Crystal & Case & Functional & Remark & Surface stress along the 5.29 Å cell edge (tensile positive) [N/m] & Surface stress f_⊥ (perpendicular to the 5.29 Å cell edge, positive for tension) [N/m] & Magnitude of the surface shear stress along the 5.29 Å cell edge [N/m] \\
\hline
a free-standing (110) film of 6 cation layers cut from monoclinic (P21/c) ZrO2 & bare & r2SCAN+rVV10 & not checked against measurements & -2.62 & 1.76 & 0.12 \\